[transition-state theory on rev-vdW-DF2//r²SCAN+rVV10] amorphous Si3N4 surface with 4.3 NH2 nm⁻² and 4.3 NH nm⁻², WCl5 adsorbed on a full inhibitor layer of acetylacetone (enol) (bound by Hacac + NH2* → C5H7O2* + NH3; 3.4 per nm²), less one molecule per cell,, 1.16 nm² periodic slab model (remark: not checked against measurements; one patch of a glass that a learned potential made; the slab has a lower form; with estimated vibrations): Arrhenius activation energy of molecular desorption at 400 °C = 1.63 eV, log10 of the rate coefficient for molecular desorption in s⁻¹ at 250 °C = 3.3, log10 of the rate coefficient for molecular desorption in s⁻¹ at 400 °C = 6.8, log10 of the rate coefficient for molecular desorption in s⁻¹ at 550 °C = 9.0
[transition-state theory on HSE06-D3(BJ)//r²SCAN+rVV10] a-SiO2 slab with 4.1 surface OH per nm², MoO2Cl2 adsorbed on a full inhibitor layer of 2,2,6,6-tetramethyl-3,5-heptanedione (enol) (bound by Hthd + OH* → C11H19O2* + H2O; 1.4 per nm²), 1.45 nm² periodic slab model (remark: not checked against measurements; one patch of a glass that a learned potential made; the reference layer relaxed to a lower form; the slab has a lower form; with estimated vibrations): Arrhenius activation energy of molecular desorption at 400 °C = 0.70 eV, log10 of the rate coefficient for molecular desorption in s⁻¹ at 250 °C = 10.8, log10 of the rate coefficient for molecular desorption in s⁻¹ at 400 °C = 12.3
[transition-state theory on r²SCAN+rVV10] clean W(110), tetrakis(dimethylamido)hafnium adsorbed on a full inhibitor layer of 1,2-ethanedithiol (bound by ethanedithiol → C2H4* + 2 S* + H2; 2.0 per nm²), less one molecule per cell,, 1.48 nm² periodic slab model (remark: not checked against measurements; with estimated vibrations): Arrhenius activation energy of molecular desorption at 250 °C = 1.50 eV, log10 of the desorption prefactor of the molecularly adsorbed species in s⁻¹ at 250 °C = 23.7, log10 of the rate coefficient for molecular desorption in s⁻¹ at 150 °C = 5.8, log10 of the rate coefficient for molecular desorption in s⁻¹ at 250 °C = 9.2, log10 of the rate coefficient for molecular desorption in s⁻¹ at 350 °C = 11.5
[transition-state theory on r²SCAN+rVV10] clean Ru(0001), 1,2,4-triazole adsorbed, 1.01 nm² periodic slab model: Arrhenius activation energy of molecular desorption at 250 °C = 1.60 eV, log10 of the desorption prefactor of the molecularly adsorbed species in s⁻¹ at 250 °C = 18.2, log10 of the rate coefficient for molecular desorption in s⁻¹ at 150 °C = -0.9, log10 of the rate coefficient for molecular desorption in s⁻¹ at 250 °C = 2.8, log10 of the rate coefficient for molecular desorption in s⁻¹ at 350 °C = 5.2, log10 of the rate coefficient for molecular desorption in s⁻¹ at 450 °C = 7.0